Computed values

pristine p(2×2) Si(100) with tilted dimers versus an amorphous Al<sub>2</sub>O<sub>3</sub> surface with a coverage of 7.2 OH per nm², initial uptake of B2H6 with no inhibitor, precursor pressure of 10 Pa; transition-state theory on HSE06-D3(BJ)//r2SCAN+rVV10 (no better than guessing on published processes) (remark: r2SCAN+rVV10 missed its lab check on sticking probabilities; first steps on ideal surfaces, not a film's selectivity; one patch of a glass that a learned potential made; the limits are for a further step that takes 1 s or no time; the slab has a lower form; this approach missed its lab check on selectivity; uptake on Al2O3 may be too high; uptake on bare Si may be too low); log10(uptake rate on bare Si / uptake rate on Al<sub>2</sub>O<sub>3</sub>) at 400 °C (lower bound) 1.0; log10(uptake rate on bare Si / uptake rate on Al<sub>2</sub>O<sub>3</sub>) at 500 °C (lower bound) -0.8; log10(uptake rate on bare Si / uptake rate on Al<sub>2</sub>O<sub>3</sub>) at 600 °C (lower bound) -2.1; log10 uptake rate ratio (bare Si/Al<sub>2</sub>O<sub>3</sub>, 400 °C, upper bound) 5.0; log10 uptake rate ratio (bare Si/Al<sub>2</sub>O<sub>3</sub>, 500 °C, upper bound) 4.4; log10 uptake rate ratio (bare Si/Al<sub>2</sub>O<sub>3</sub>, 600 °C, upper bound) 3.8